{"formula": "surface reaction SiH₂I₂_ads → SiH₂I_ads + I_ads on single-crystal Mo(111)", "xc": "rev-vdW-DF2", "remark": "it probably has a faster way to split; the saddle is mainly another motion than the bond's breaking; a reactant or product has no intact minimum; further bonds break past the saddle", "Si-I distance in the transition state (breaking bond) [Å]": 2.60, "magnitude of the transition state's imaginary frequency (rigid slab) [cm-1]": 50, "net Bader charge on the adsorbate in the transition state [e]": -0.30, "zero-point correction to the forward barrier [eV]": -0.01}
{"formula": "the reaction SiH2I2* → SiH2I* + I* on Si-terminated Mo3Si(110) precovered with 8.9 Cl per nm²", "case": "1.35 nm² cell", "xc": "rev-vdW-DF2", "remark": "the layer rearranges into a higher form than its reference, and a lower one may exist", "Si-I distance in the transition state (breaking bond) [Å]": 2.82, "magnitude of the transition state's imaginary frequency (rigid slab) [cm-1]": 112, "net Bader charge on the adsorbate in the transition state [e]": 0.10, "zero-point correction to the forward barrier [eV]": -0.03}